With r²SCAN, we obtain for CoFe5 in No. 65 a bare conduction-electron plasma energy Ep of 6.31 eV, an unscreened plasma energy (minimum over polarisation directions) of 6.11 eV, a lowest plasmon energy of 7.05 eV, a plasmonic FOM (−Re ε/Im ε) at 633 nm of 0.07, a solar energy absorption of an opaque layer of 39 % and a T_lum (film thickness 10 nm) of 24 %.

With r²SCAN, we obtain for AuCuPd2Sc4 in No. 166 a bare conduction-electron plasma energy Ep of 5.45 eV, a lowest plasmon energy of 12.03 eV, a plasmonic FOM (−Re ε/Im ε) at 633 nm of 0.86, a solar energy absorption of an opaque layer of 38 %, a T_lum (film thickness 10 nm) of 63 % and an energy width ΔE of the hyperbolic window of 0.00 eV.

Calculations on Ba2MgRh2 in Immm with r²SCAN yield a bare conduction-electron plasma energy Ep of 3.58 eV, an unscreened plasma energy (minimum over polarisation directions) of 3.27 eV, a lowest plasmon energy of 6.75 eV, a solar energy absorption of an opaque layer of 49 %, a T_lum (film thickness 10 nm) of 31 % and an energy width ΔE of the hyperbolic window of 0.00 eV.

With r²SCAN, we obtain for V2Nb2GeSi in No. 99 a bare conduction-electron plasma energy Ep of 3.34 eV, an unscreened plasma energy (minimum over polarisation directions) of 3.17 eV, a lowest plasmon energy of 20.13 eV, a solar energy absorption of an opaque layer of 42 %, a T_lum (film thickness 10 nm) of 18 % and an energy width ΔE of the hyperbolic window of 0.00 eV.

Calculations on Y2S in No. 164 with r²SCAN+rVV10 yield a bare conduction-electron plasma energy Ep of 1.75 eV, an unscreened plasma energy (minimum over polarisation directions) of 1.44 eV, a lowest plasmon energy of 13.08 eV, a plasmonic FOM (−Re ε/Im ε) at 633 nm of 0.29, a solar energy absorption of an opaque layer of 47 % and a T_lum (film thickness 10 nm) of 41 %.

Calculations on In4RhNiBa2 in No. 38 with r²SCAN yield a bare conduction-electron plasma energy Ep of 3.67 eV, an unscreened plasma energy (minimum over polarisation directions) of 3.42 eV, a lowest plasmon energy of 10.57 eV, a plasmonic FOM (−Re ε/Im ε) at 633 nm of 0.25, a solar energy absorption of an opaque layer of 43 % and a T_lum (film thickness 10 nm) of 38 %.

Calculations on Ga2CuY2 in No. 12 with r²SCAN yield a bare conduction-electron plasma energy Ep of 2.86 eV, an unscreened plasma energy (minimum over polarisation directions) of 2.13 eV, a lowest plasmon energy of 13.60 eV, a plasmonic FOM (−Re ε/Im ε) at 633 nm of 0.36, a solar energy absorption of an opaque layer of 46 % and a T_lum (film thickness 10 nm) of 39 %.

Calculations on Ni5Sc4Ca in No. 123 with r²SCAN yield a bare conduction-electron plasma energy Ep of 5.07 eV, an unscreened plasma energy (minimum over polarisation directions) of 3.63 eV, a lowest plasmon energy of 12.81 eV, a plasmonic FOM (−Re ε/Im ε) at 633 nm of 0.35, a solar energy absorption of an opaque layer of 39 % and a T_lum (film thickness 10 nm) of 48 %.

Calculations on CaSc5Au6 in Immm with r²SCAN yield a bare conduction-electron plasma energy Ep of 4.48 eV, an unscreened plasma energy (minimum over polarisation directions) of 3.99 eV, a lowest plasmon energy of 11.88 eV, a plasmonic FOM (−Re ε/Im ε) at 633 nm of 0.56, a solar energy absorption of an opaque layer of 40 % and a T_lum (film thickness 10 nm) of 56 %.

With r²SCAN, we obtain for Ga5AgMg4 in No. 123 a bare conduction-electron plasma energy Ep of 8.13 eV, an unscreened plasma energy (minimum over polarisation directions) of 6.59 eV, a lowest plasmon energy of 13.15 eV, a plasmonic FOM (−Re ε/Im ε) at 633 nm of 1.0, a solar energy absorption of an opaque layer of 18 % and a T_lum (film thickness 10 nm) of 17 %.

Calculations on SnSc6Se3S2 in No. 12 with r²SCAN yield a bare conduction-electron plasma energy Ep of 2.63 eV, an unscreened plasma energy (minimum over polarisation directions) of 1.96 eV, a lowest plasmon energy of 17.92 eV, a plasmonic FOM (−Re ε/Im ε) at 633 nm of 0.03, a solar energy absorption of an opaque layer of 51 % and a T_lum (film thickness 10 nm) of 46 %.

With r²SCAN, we obtain for HfY5As6 in No. 12 a bare conduction-electron plasma energy Ep of 3.31 eV, an unscreened plasma energy (minimum over polarisation directions) of 3.20 eV, a lowest plasmon energy of 0.89 eV, a spectral width of the transmission window above the plasmon of 0.07 eV, a solar energy absorption of an opaque layer of 62 % and a T_lum (film thickness 10 nm) of 36 %.

Calculations on Ga4Pt3MgLa2 in No. 115 with r²SCAN yield a bare conduction-electron plasma energy Ep of 4.22 eV, an unscreened plasma energy (minimum over polarisation directions) of 2.46 eV, a lowest plasmon energy of 13.80 eV, a plasmonic FOM (−Re ε/Im ε) at 633 nm of 0.40, a solar energy absorption of an opaque layer of 39 % and a T_lum (film thickness 10 nm) of 33 %.

Calculations on MgNi2Ga3 in Cmcm with r²SCAN yield a bare conduction-electron plasma energy Ep of 5.40 eV, an unscreened plasma energy (minimum over polarisation directions) of 4.14 eV, a lowest plasmon energy of 14.55 eV, a plasmonic FOM (−Re ε/Im ε) at 633 nm of 0.33, a solar energy absorption of an opaque layer of 37 % and a T_lum (film thickness 10 nm) of 32 %.

With r²SCAN, we obtain for Ti6ON in P-31c a bare conduction-electron plasma energy Ep of 2.17 eV, an unscreened plasma energy (minimum over polarisation directions) of 1.57 eV, a lowest plasmon energy of 10.26 eV, a solar energy absorption of an opaque layer of 45 %, a T_lum (film thickness 10 nm) of 22 % and an energy width ΔE of the hyperbolic window of 0.00 eV.

Calculations on Ni2MoV in No. 123 with r²SCAN yield a bare conduction-electron plasma energy Ep of 5.46 eV, an unscreened plasma energy (minimum over polarisation directions) of 5.02 eV, a lowest plasmon energy of 15.74 eV, a plasmonic FOM (−Re ε/Im ε) at 633 nm of 0.13, a solar energy absorption of an opaque layer of 34 % and a T_lum (film thickness 10 nm) of 15 %.

With r²SCAN+rVV10, we obtain for Pd3ScBa2Sb4 in No. 115 a bare conduction-electron plasma energy Ep of 2.81 eV, an unscreened plasma energy (minimum over polarisation directions) of 1.26 eV, a lowest plasmon energy of 12.19 eV, a solar energy absorption of an opaque layer of 54 %, a T_lum (film thickness 10 nm) of 36 % and an energy width ΔE of the hyperbolic window of 0.00 eV.

With r²SCAN, we obtain for Sn2PdNiBa in No. 119 a bare conduction-electron plasma energy Ep of 4.48 eV, an unscreened plasma energy (minimum over polarisation directions) of 4.04 eV, a lowest plasmon energy of 11.11 eV, a solar energy absorption of an opaque layer of 46 %, a T_lum (film thickness 10 nm) of 33 % and an energy width ΔE of the hyperbolic window of 0.00 eV.

Calculations on CaCu6Ga4 in P-6m2 with r²SCAN yield a bare conduction-electron plasma energy Ep of 5.88 eV, an unscreened plasma energy (minimum over polarisation directions) of 5.30 eV, a lowest plasmon energy of 13.99 eV, a plasmonic FOM (−Re ε/Im ε) at 633 nm of 0.99, a solar energy absorption of an opaque layer of 26 % and a T_lum (film thickness 10 nm) of 31 %.

With r²SCAN, we obtain for AuSrGe3 in No. 107 a bare conduction-electron plasma energy Ep of 5.09 eV, an unscreened plasma energy (minimum over polarisation directions) of 2.43 eV, a lowest plasmon energy of 13.37 eV, a solar energy absorption of an opaque layer of 41 %, a T_lum (film thickness 10 nm) of 23 % and an energy width ΔE of the hyperbolic window of 0.00 eV.

Calculations on Au5Mg3 in No. 65 with r²SCAN yield a bare conduction-electron plasma energy Ep of 7.05 eV, an unscreened plasma energy (minimum over polarisation directions) of 6.60 eV, a plasmonic FOM (−Re ε/Im ε) at 633 nm of 1.5, a solar energy absorption of an opaque layer of 20 %, a T_lum (film thickness 10 nm) of 27 % and an energy width ΔE of the hyperbolic window of 0.00 eV.

With r²SCAN, we obtain for Zr2Rh2In in P4/mbm a bare conduction-electron plasma energy Ep of 3.99 eV, an unscreened plasma energy (minimum over polarisation directions) of 3.84 eV, a lowest plasmon energy of 13.67 eV, a solar energy absorption of an opaque layer of 41 %, a T_lum (film thickness 10 nm) of 22 % and an energy width ΔE of the hyperbolic window of 0.00 eV.

With r²SCAN, we obtain for Cd3Li in No. 194 a bare conduction-electron plasma energy Ep of 7.08 eV, an unscreened plasma energy (minimum over polarisation directions) of 6.86 eV, a lowest plasmon energy of 8.46 eV, a plasmonic FOM (−Re ε/Im ε) at 633 nm of 1.6, a solar energy absorption of an opaque layer of 20 % and a T_lum (film thickness 10 nm) of 19 %.

With r²SCAN, we obtain for ordered Hf2.5Zr0.5Zn2 in No. 123 a bare conduction-electron plasma energy Ep of 2.74 eV, an unscreened plasma energy (minimum over polarisation directions) of 1.17 eV, a lowest plasmon energy of 16.22 eV, a solar energy absorption of an opaque layer of 43 %, a T_lum (film thickness 10 nm) of 19 % and an energy width ΔE of the hyperbolic window of 0.00 eV.